Computed values

free-standing HfO$_2$ slab (parent phase: antipolar orthorhombic Pbca, orientation: (100), cation layers: 6), Miller indices referred to a 10.0 × 5.2 × 5.0 Å cell, 2 HCl adsorbed per 26 Å² surface cell on each side by one-shot HSE06 on r2SCAN+rVV10 orbitals and geometries (remark: not checked against measurements; the bare film is only metastable) → energy change from the bare film (per HCl taken up, negative if favorable) -1.688 eV
free-standing ZrO$_2$ slab (parent phase: antipolar orthorhombic Pbca, orientation: (100), cation layers: 6), Miller indices referred to a 10.1 × 5.3 × 5.1 Å cell, 1 HF adsorbed per 27 Å² surface cell on each side by HSE06 on r2SCAN+rVV10 geometries (remark: not checked against measurements; the bare film is only metastable) → energy change from the bare film (per HF taken up, negative if favorable) -2.170 eV
freestanding (011)-oriented Hf$_{0.5}$Zr$_{0.5}$O$_2$ thin film 8 cation layers thick, cut from the ferroelectric orthorhombic Pca2_1 phase, c as the polar axis, Hf and Zr alternating plane by plane, 37 Å² slab cell carrying 1 added Cl⁻ on its positive face and the same number of added H⁺ on its negative face by r2SCAN on r2SCAN+rVV10 geometries (remark: not checked against measurements; the bare film is only metastable) → energy change from the bare film (per pair of charges put on the faces, taking up HCl, negative if favorable) -3.207 eV